Compound	Space group	System	Theory	Net spin on all the Ga atoms [electrons]	Net spin on all the In atoms [electrons]	Net spin on all the O atoms [electrons]	Net spin on all the Zn atoms [electrons]
InGaZnO4	P2/m	Zn on In's site, Ga and Zn ordered in rows, charge 0, spin 1/2, on the In site with 6 O at a mean 2.19 Å, about C2h symmetry	PBEsol on HSE06 geometries	0.00	-0.01	0.83	0.18